Simulation summary

oxygen vacancy in amorphous indium–zinc oxide (In:Zn atomic ratio 1:1), 162-atom supercell, sample 1, E$_{F}$ at the CBM, referenced to ½O$_{2}$ by HSE06 (relaxed in HSE06) (remark: a learned potential made the glass; not checked against measurements; corrected for the glass's own relaxation) -> formation plus migration energy for long-range diffusion, from the lowest-energy site, charge state +2 2.94 eV
amorphous gallium zinc oxide (Ga:Zn = 2:1 in atomic ratio) with interstitial hydrogen, 168-atom supercell, sample 3, E$_{F}$ at the CBM, referenced to ½H$_{2}$ by r2SCAN (remark: a learned potential made the glass; the activation energy is too high, to judge by measurements) -> formation plus migration energy for long-range diffusion, from the lowest-energy site, charge state +1 0.62 eV
H_i defect in amorphous In-Ga-Zn oxide, cation ratio In:Ga:Zn = 1:1:4, 156-atom supercell, sample 1, E$_{F}$ at the CBM, referenced to ½H$_{2}$ by DD-PBE0 (remark: a learned potential made the glass; the activation energy is too high, to judge by measurements) -> formation plus migration energy for long-range diffusion, from the lowest-energy site, charge state +1 0.70 eV
H interstitial in amorphous InGaZnO$_{4}$ (cooling rate 3 K/ps), 168-atom supercell, sample 6, E$_{F}$ at the CBM, referenced to ½H$_{2}$ by DD-PBE0 (remark: a learned potential made the glass; the activation energy is too high, to judge by measurements) -> formation plus migration energy for long-range diffusion, from the lowest-energy site, charge state +1 0.76 eV
H_i defect in amorphous In-Ga-Zn oxide, cation ratio In:Ga:Zn = 2:2:1, 168-atom supercell, sample 4, E$_{F}$ at the CBM, referenced to ½H$_{2}$ by HSE06 (relaxed in HSE06) (remark: a learned potential made the glass; the activation energy is too high, to judge by measurements) -> formation plus migration energy for long-range diffusion, from the lowest-energy site, charge state +1 0.46 eV
an O vacancy in amorphous In-Ga-Zn oxide (In:Ga:Zn = 4:2:3), 168-atom sample no. 6, Fermi level at the conduction band minimum, against ½O2 by DD-PBE0 (remark: a learned potential made the glass; not checked against measurements; corrected for the glass's own relaxation) -> formation plus migration energy for long-range diffusion, from the lowest-energy site, charge state +2 3.97 eV
H_i defect in amorphous In-Ga-Zn oxide, cation ratio In:Ga:Zn = 5:1:6, 162-atom supercell, sample 5, E$_{F}$ at the CBM, referenced to ½H$_{2}$ by DD-PBE0 (remark: a learned potential made the glass; the activation energy is too high, to judge by measurements) -> formation plus migration energy for long-range diffusion, from the lowest-energy site, charge state +1 0.30 eV
O-vacancy defect in a-In-Ga-Zn-O of metal composition In:Ga:Zn = 4:1:1 (atomic), 174-atom supercell, sample 4, E$_{F}$ at the CBM, referenced to ½O$_{2}$ by HISS (remark: a learned potential made the glass; not checked against measurements; the highest saddle's energy is only estimated; corrected for the glass's own relaxation) -> formation plus migration energy for long-range diffusion, from the lowest-energy site, charge state +2 3.64 eV